Compound  Functional  Shortest interatomic distance to Mo at the equilibrium adsorption site (lowest in energy) [Å]  Height above the topmost atom of the clean surface at the most stable adsorption site [Å]  net Bader charge at the lowest-energy adsorption site [e]  Absolute value of the Hirshfeld-projected spin moment on the adatom, most stable site [Bohr magnetons]
a single W adatom on Mo(100)  DFT-PBEsol  2.52  1.40  -0.31  0.00